crystal	case	method	remark	atomic spin population (Voronoi partitioning) [electrons]
diamond cubic Si	Nbᵢ, charge +2, spin 3/2, about Td symmetry, nucleus: Si with 4 Si at 2.35 to 2.44 Å and 1 Nb at 2.79 Å, 2.79 Å from the atom with the most spin, mean of 6 alike	r2SCAN on HSE06 geometries	sensitive to the k-mesh	0.128